* Si, Au_Si–Sb_Si complex, charge +1, spin 1/2, about Cs symmetry, nucleus: Au with 3 Si at 2.41 to 2.42 Å and 1 Sb at 2.61 Å, part of the defect, 2.42 Å from the atom with the most spin: HSE06 (remark: transition-metal guests' couplings missed their lab check; the ground state is unsure) ¹⁹⁷Au Fermi contact term a_iso -34.7 MHz, ¹⁹⁷Au hyperfine anisotropy parameter (A_∥ − a_iso)/2 19.7 MHz
* antiferrodistortive SrTiO3, Au_Ti, charge -2, spin 1/2, about C1 symmetry, nucleus: Au with 6 O at 2.09 to 2.33 Å, part of the defect and with the most spin: HSE06 (remark: transition-metal guests' couplings missed their lab check; this charge is never the stable one; some of the distortion may be the host's own; the orbital term is left out, and may be large) ¹⁹⁷Au Fermi contact term a_iso -177 MHz, ¹⁹⁷Au hyperfine anisotropy parameter (A_∥ − a_iso)/2 -26.0 MHz